First-principles data

HgIn2Se2 (P-6m2, no. 187)
functional: r2SCAN
B0: 16 GPa

SnSb2Te4 (R-3m)
functional: r²SCAN+rVV10
B0: 34 GPa

BaTeF6 (R-3, no. 148)
functional: r²SCAN+rVV10
B0: 47 GPa

Ba5ZrNb3O13 (I4mm, no. 107)
functional: r2SCAN
B0: 152 GPa